Computed values

formula, space group, case, theory, remark, "vertical optical emission energy, conduction band to defect, charge 0 before capture [eV]", "vertical valence-band-to-defect transition energy, initial charge 0 [eV]"
zinc-blende InP, No. 216, "Ge-on-P substitution (Ge(P)), spin magnetic moments of 1 and 0 μB in charge states 0 and -1, respectively", HISS, such values missed their lab check, 1.03, 0.70